[strained cells' levels (r2SCAN, without spin-orbit coupling)] La1 S6 Sb3 [P2_1/m, monoclinic]: conduction-band deformation potential = 3.0 eV
[Boltzmann equation in r2SCAN+U] Cr1 Li4 O6 Sb1 [C2, monoclinic] (remark: without scattering by spins): κL,max/κL,min at 300 K from the r²SCAN+U phonon BTE = 1.52, lattice thermal conductivity along the least conductive direction at 300 K (BTE, r2SCAN+U) = 3.01 W m⁻¹ K⁻¹, average lattice thermal conductivity at 300 K (r2SCAN+U) = 3.97 W m⁻¹ K⁻¹
[r2SCAN] Cd1 Pt1 Sc4 [F-43m, cubic]: modulus of elasticity in shear = 34 GPa, E = 90 GPa
[Boltzmann equation in r2SCAN] zinc thiogallate [P-42m, tetragonal]: fraction of the phonon thermal conductivity carried by interband tunneling at 300 K (r2SCAN BTE) = 0.49 %, ratio of κL in the most conductive direction to that in the least conductive at 300 K (Boltzmann transport, r²SCAN) = 1.18, lattice thermal conductivity along the least conductive direction at 300 K (BTE, r2SCAN) = 14.13 W m⁻¹ K⁻¹, average phonon broadening relative to mode frequency at 300 K from the BTE with the r2SCAN functional = 0.70 %, Tr(κL)/3 at 300 K from DFT (r2SCAN) and the Boltzmann transport equation = 15.83 W m⁻¹ K⁻¹, mean phonon thermal conductivity κph at 300 K and 20 nm grain size calculated with the r2SCAN functional = 3.4 W m⁻¹ K⁻¹
[r2SCAN] Ba2Sc2O5 [Ima2]: K0 = 108 GPa
[Meep, on r2SCAN with the gap of HSE06] Ba1 In1 O6 Sb1 Sr1 [F-43m, cubic]: ER of the wire-grid polarizer (WGP) at 193 nm = 6.2 dB, TM transmittance of the wire-grid polarizer at 193 nm = 68 %
[r2SCAN] H7 La1 Ni5 [Cmc2_1, orthorhombic] (remark: the magnetic order is undecided): highest magnetic moment on any atom = 0.28 μ_B, μ_0M_s = 0.09 T, magnitude of the spin polarisation P at the Fermi energy = 15 %, energy of the lowest non-ferromagnetic order relative to the ferromagnetic state = 1.5 meV per magnetic atom
[r2SCAN] CaCu3Ga2 [P6/mmm], (11-21) surface: specific surface energy = 1.04 J/m^2
[r2SCAN] Hg1 Ni2 Y2 [Cmmm, orthorhombic]: proportion of the positive part of the thermal expansion coefficient α at 300 K cancelled by phonons with Grüneisen parameter γ < 0, from the r2SCAN functional = 0.00 %, αV/3 at 300 K (r2SCAN, full QHA) = 14.2 ppm/°C
[full matrix elements in PBEsol, on HSE06's bands] Cs2Ag2HfS4 [C222]: electron mobility μe (full matrix elements) = 38 cm²/(V s), hole mobility calculated with full matrix elements = 8 cm²/(V s)
[G₀W₀@r2SCAN (with r2SCAN's spin-orbit coupling added)] La3CI5 [P-1]: calculated minimum direct band gap (G0W0+SOC) = 0.82 eV, calculated Eg,dir − Eg (G0W0+SOC) = 0.10 eV
[optB86b-vdW] Pb2 Se3 [C2/m, monoclinic]: total magnetic moment per atom = 0.00 μB/atom
[HSE06] AgCuAl2Te4 [I-4]: calculated Eg^dir = 2.10 eV, calculated Eg (with SOC) = 1.90 eV, crystal density = 5.23 g cm⁻³, E_compound − E_competing phases = 6 meV/atom
[r2SCAN] Ge2 Li1 O6 Sc1 [P2_1/c, monoclinic]: modulus of elasticity in shear = 52 GPa, E = 131 GPa
[r2SCAN+rVV10] Ag1 Hg1 Se3 Tl1 [Cm, monoclinic], (010) surface: specific surface energy = 0.36 J/m^2
[r2SCAN] Cu1 S3 Sc1 Sn1 [Cmc2_1, orthorhombic], (010) surface: specific surface energy = 0.20 J/m^2
[HSE06, on the structure from r2SCAN+U] H3 Li1 Ni2 O14 P4 [Cc, monoclinic]: electronic dielectric constant = 2.57
[r2SCAN+rVV10] Ge2 Se3 [R-3m, rhombohedral]: modulus of elasticity in shear = 13 GPa, E = 34 GPa [lab value: Ge2 Se3 (amorphous): shear modulus = 8.86 GPa (glass, listed for glass transition range)]
[r2SCAN] CaZrMn4Si4 [P4/mmm]: cell volume per atom = 15.3 Å³/atom
[G₀W₀@r2SCAN, before the exciton] γ-Bi2MoO6: calculated G0W0 band gap without excitonic effects = 3.73 eV
[r2SCAN+U] Cl2 Ni3 O10 Se4 [C2/m, monoclinic]: K0 = 49 GPa
[HSE06] Be1 O3 Zn2 [Imm2, orthorhombic]: calculated Eg^dir = 3.60 eV
[HSE06] Cu1 In1 Mg2 Se4 [I-42m, tetragonal]: calculated Eg = 1.90 eV
[HSE06] Ga4V2O9 [P-3c1]: calculated Eg^dir = 2.49 eV, calculated Eg (with SOC) = 2.49 eV
[r2SCAN] Cu1 Li1 [Fd-3m, cubic]: r2SCAN resistivity of a square wire of width 8 nm at 300 K, including any spin-orbit correction = 22.9 μΩ cm, τ_Drude (300 K, r2SCAN, SOC-corrected where applicable) = 9.3 fs, resistivity due to phonon scattering at 77 K, calculated with Ziman's formula = 1.86 μΩ cm, plasma frequency (r2SCAN, with any SOC correction) = 6.85 eV, d ln ρe-ph/dT at T = 300 K (r2SCAN, SOC-corrected where applicable) = 0.370 % per K, maximum-to-minimum directional resistivity ratio from r2SCAN with any spin-orbit coupling correction = 1.00
[r2SCAN] Li5Cu(PO4)2 [Pm]: lattice thermal conductivity κa at 300 K from r2SCAN BTE calculations = 3.69 W m⁻¹ K⁻¹, κph(300 K) parallel to b from the Peierls–Boltzmann equation at the r²SCAN level = 3.16 W m⁻¹ K⁻¹, lattice thermal conductivity along [001] at 300 K obtained by solving the BTE with r2SCAN force constants = 2.76 W m⁻¹ K⁻¹, phonon mean free path at 50% cumulative lattice thermal conductivity at 300 K (BTE, r2SCAN) = 16.6 nm, isotopically pure average lattice thermal conductivity at 300 K (r2SCAN, BTE) = 3.25 W m⁻¹ K⁻¹, Γ_4ph/Γ_total of heat-carrying phonons at 300 K (r2SCAN, BTE) = 15.1 %
[HSE06] manganese gallate [Imma, orthorhombic]: calculated Eg = 1.33 eV
[r2SCAN] Ba2 F2 S3 Sn1 [Pnma, orthorhombic]: modulus of elasticity in shear = 23 GPa, E = 59 GPa
[r2SCAN] Mo7 Tc1 [P4/mmm, tetragonal], (211) surface: specific surface energy = 3.20 J/m^2
[AMSET (on r2SCAN's bands)] Ba1 Cu1 Sc1 Te3 [Cmcm, orthorhombic], wavelength: 405, thickness: 500, diameter: 20, bias: 1.2, gap: HSE06, bands: semilocal: μe in the photodiode = 27.6 cm²/(V s), photodiode hole mobility μh = 71.0 cm²/(V s)
[isotropic Eliashberg theory in r2SCAN] Y2Rh9B6 [P6/mmm]: superconducting transition temperature from isotropic Eliashberg theory = 0.0 K
[r2SCAN] La2CuSi [Amm2], (001) surface: specific surface energy = 0.57 J/m^2